Crystal, Symmetry, Theory, Remark, Mixing enthalpy with respect to P6/mmm SrAg2Al3 and P6/mmm SrAu2Al3 [meV/atom]
Al6AuAg3Sr2, P-6m2, r2SCAN+SOC, doubtful: it includes the strain energy of another functional's geometry, -1.811